DFT results

Holes in Sr2ZnN2 (space group I4/mmm) was studied in HSE06 with spin–orbit coupling, where its thermoelectric power at 600 K and a carrier density of 1e+18 cm⁻³ equals 695 μV K⁻¹, its thermoelectric power at 600 K and a carrier density of 1e+19 cm⁻³ equals 497 μV K⁻¹, its thermoelectric power at 600 K and a carrier density of 1e+20 cm⁻³ equals 302 μV K⁻¹ and its thermoelectric power at 600 K and a carrier density of 1e+21 cm⁻³ equals 118 μV K⁻¹.
monoclinic In2GeSe4 (space group C2/m, No. 12) was studied in r2SCAN+rVV10, where its shortest In–Se distance equals 2.70 angstrom and its shortest Ge–Se distance equals 2.79 angstrom.
Mobile electrons in orthorhombic Ba4P2O (space group Cmce, No. 64) was studied in HSE06 with spin–orbit coupling, where its maximum S²σ/τ at 300 K equals 3.6 ×10¹⁰ W/(m K² s), its maximum S²σ/τ at 600 K equals 9.1 ×10¹⁰ W/(m K² s) and its maximum S²σ/τ at 900 K equals 16 ×10¹⁰ W/(m K² s).
cubic ErAu2In (space group Fm-3m, No. 225) was studied in r2SCAN meta-GGA, where its Er RMS displacement per axis at 298 K equals 0.104 angstrom, its Au RMS displacement per axis at 298 K equals 0.132 angstrom and its In RMS displacement per axis at 298 K equals 0.103 angstrom.